Relaxed structures from a DFT study of Be on In's site next to Mg on In's site in InP (F-43m)

They can include metastable forms and reference structures, such as a clean host or a free molecule. Learned potentials proposed many of the starting structures, and made any amorphous part.

A periodic cell (BeIn126MgP128, charge -2), relaxed in r2SCAN:
256
Lattice="-11.8135 11.8135 11.8135 11.8135 -11.8135 11.8135 11.8135 11.8135 -11.8135" pbc="T T T"
P 7.384 7.383 -7.385
P 10.34 10.34 -7.401
P 7.421 13.275 -7.421
In 5.908 5.908 -5.909
In 8.869 8.87 -5.925
In 14.76 8.864 -5.928
In 5.93 11.819 -5.931
P 7.375 4.426 -4.424
P 13.287 4.443 -4.444
P 4.424 7.374 -4.424
P 10.335 7.386 -4.435
P 7.385 10.335 -4.434
P 13.287 10.337 -4.435
In 11.815 2.961 -2.961
In 8.857 5.907 -2.957
In 14.769 5.908 -2.956
In 5.906 8.857 -2.957
In 11.814 8.861 -2.956
In 2.959 11.82 -2.96
In 8.862 11.813 -2.956
In 5.906 14.77 -2.954
In 17.736 2.943 -2.941
In 2.925 17.752 -2.915
P 7.375 1.474 -1.474
P 13.29 1.479 -1.48
P 4.388 4.389 -1.459
P 10.335 4.43 -1.477
P 16.246 4.429 -1.479
P 7.369 7.37 -1.473
P 13.29 7.383 -1.476
P 4.43 10.337 -1.478
P 10.334 10.333 -1.474
P 1.478 13.293 -1.48
P 7.384 13.29 -1.477
P 4.43 16.243 -1.48
In 17.744 0.001 0.001
Be 23.591 -0.001 -0.001
In 2.864 2.865 -0.032
In 8.853 2.95 -0.002
In 20.75 2.869 0.025
In 14.771 2.953 0.003
In -0.002 5.888 0
In 5.879 5.88 -0.004
In 11.812 5.907 0.005
In 2.95 8.857 -0.002
In 8.853 8.851 0.003
In 0.001 11.818 0
In 5.908 11.813 0.002
In 2.953 14.775 0.003
In 5.873 17.745 0.006
In 0.027 17.751 -0.017
In 2.844 20.727 0.001
P -1.308 1.319 1.32
P 1.301 22.321 1.3
P 7.375 -1.475 1.474
P 13.29 -1.48 1.479
P 4.411 1.472 1.472
P 10.337 1.477 1.477
P 16.248 1.476 1.476
P 1.474 4.415 1.474
P 7.378 4.427 1.478
P 13.292 4.431 1.48
P -1.476 7.379 1.476
P 4.425 7.381 1.477
P 10.336 7.383 1.482
P 16.255 7.369 1.476
P 1.479 10.339 1.481
P 7.383 10.336 1.479
P -1.482 13.291 1.48
P 4.431 13.29 1.479
P 1.472 16.243 1.48
In 17.736 -2.941 2.944
In 2.864 -0.032 2.865
In 20.75 0.025 2.869
In -0.029 2.88 2.88
In 5.888 2.942 2.942
In 2.943 5.891 2.944
In -2.938 17.741 2.936
In 2.948 17.737 2.943
In 0.022 20.752 2.861
In 11.815 -2.961 2.961
In 8.853 -0.002 2.95
In 14.771 0.003 2.954
In 11.809 2.96 2.96
In 17.736 2.951 2.952
In -2.952 5.89 2.951
In 8.854 5.905 2.961
In 14.762 5.913 2.967
In -0.002 8.857 2.954
In 5.906 8.855 2.957
In 11.812 8.861 2.971
In -2.962 11.818 2.961
In 2.964 11.811 2.965
In 8.868 11.806 2.967
In 0.002 14.769 2.954
In 5.909 14.768 2.96
P 7.375 -4.424 4.426
P 13.287 -4.444 4.443
P 4.388 -1.46 4.39
P 10.335 -1.477 4.431
P 16.246 -1.479 4.43
P 1.474 1.474 4.415
P 7.378 1.478 4.427
P 13.292 1.479 4.431
P -1.462 4.398 4.398
P 4.428 4.43 4.43
P 10.341 4.439 4.439
P 16.25 4.426 4.427
P -4.429 7.375 4.427
P 1.48 7.381 4.43
P 7.384 7.39 4.435
P 13.291 7.386 4.444
P -1.48 10.336 4.433
P 4.448 10.341 4.447
P 10.337 10.337 4.444
P -4.445 13.288 4.445
P 1.477 13.288 4.434
P 7.387 13.291 4.436
P -1.48 16.248 4.427
P 4.425 16.252 4.426
P 1.459 19.236 4.388
In 5.908 -5.909 5.908
In 8.857 -2.957 5.907
In 14.769 -2.956 5.908
In -0.002 0 5.888
In 5.879 -0.004 5.88
In 11.812 0.004 5.907
In 2.943 2.943 5.892
In -2.952 2.951 5.89
In 8.854 2.961 5.905
In 14.762 2.967 5.914
In -0.004 5.886 5.887
In 5.911 5.905 5.906
In 11.783 5.947 5.947
In 17.708 5.915 5.915
In 8.882 8.836 5.942
In -2.963 8.859 5.909
In 2.962 8.856 5.91
In 0 11.812 5.91
In 5.946 11.802 5.943
In -2.957 14.772 5.906
In 2.96 14.768 5.908
In 0.004 17.746 5.878
P 7.384 -7.385 7.383
P 4.424 -4.425 7.375
P 10.335 -4.435 7.386
P 7.369 -1.473 7.37
P 13.29 -1.476 7.383
P -1.476 1.476 7.38
P 4.425 1.477 7.381
P 10.336 1.481 7.383
P 16.255 1.476 7.369
P -4.429 4.427 7.375
P 1.48 4.43 7.381
P 7.384 4.434 7.391
P 13.291 4.444 7.386
P -1.477 7.373 7.373
P 4.445 7.391 7.391
P 10.37 7.435 7.435
P 16.23 7.384 7.385
P -4.441 10.334 7.388
P 1.479 10.335 7.385
P 13.261 10.317 7.413
P 7.44 10.354 7.427
P -7.425 13.274 7.428
P -1.48 13.291 7.384
P 4.437 13.291 7.386
P 10.341 13.277 7.397
In 8.882 5.941 8.836
In 8.869 -5.925 8.87
In 14.76 -5.929 8.864
In 5.906 -2.957 8.857
In 11.814 -2.957 8.861
In 2.95 -0.002 8.857
In 8.853 0.002 8.851
In -0.002 2.954 8.857
In 5.906 2.956 8.855
In 11.812 2.971 8.861
In -2.963 5.909 8.859
In 2.962 5.909 8.856
In -5.94 8.869 8.869
In -0.002 8.853 8.854
In 5.944 8.866 8.866
Mg 11.777 8.941 8.941
In -2.963 11.813 8.861
In 2.962 11.811 8.863
In -5.929 14.76 8.863
In 8.973 11.768 8.974
P 10.34 -7.401 10.34
P 7.385 -4.434 10.335
P 13.287 -4.435 10.338
P 4.43 -1.478 10.337
P 10.334 -1.474 10.333
P 1.48 1.481 10.339
P 7.383 1.479 10.337
P -1.48 4.432 10.336
P 4.448 4.447 10.341
P 10.337 4.444 10.337
P -4.441 7.387 10.335
P 1.479 7.384 10.335
P 13.261 7.413 10.317
P -7.414 10.34 10.34
P -1.479 10.333 10.333
P 4.44 10.337 10.338
P 7.398 13.287 10.336
P 7.44 7.427 10.354
P 10.542 10.506 10.506
In 5.93 -5.931 11.82
In 2.959 -2.96 11.82
In 8.862 -2.956 11.814
In 0.001 0 11.818
In 5.908 0.002 11.813
In -2.962 2.961 11.818
In 2.964 2.965 11.811
In 8.868 2.966 11.806
In 0 5.909 11.812
In 5.946 5.942 11.802
In -2.963 8.86 11.814
In 2.962 8.863 11.812
In 8.973 8.974 11.768
In -5.936 11.807 11.807
In -0.001 11.812 11.812
P 7.421 -7.421 13.276
P 1.478 -1.48 13.294
P 7.384 -1.478 13.29
P -1.482 1.48 13.291
P 4.431 1.479 13.29
P -4.445 4.444 13.288
P 1.477 4.434 13.289
P 7.387 4.436 13.291
P -7.425 7.427 13.275
P -1.48 7.384 13.291
P 4.437 7.385 13.291
P 10.341 7.397 13.277
P 7.398 10.335 13.287
In 5.906 -2.954 14.771
In 2.953 0.003 14.775
In 0.002 2.954 14.77
In 5.909 2.96 14.768
In -2.957 5.906 14.772
In 2.96 5.908 14.768
In -5.929 8.863 14.761
P 4.43 -1.481 16.244
P 1.472 1.48 16.243
P -1.48 4.427 16.248
P 4.425 4.425 16.252
In 5.873 0.005 17.746
In -2.938 2.936 17.742
In 2.948 2.943 17.738
In 0.004 5.878 17.746
In 2.925 -2.915 17.752
In 0.027 -0.017 17.751
P 1.459 4.388 19.237
In 2.844 0.001 20.727
In 0.022 2.861 20.752
P 1.301 1.299 22.321
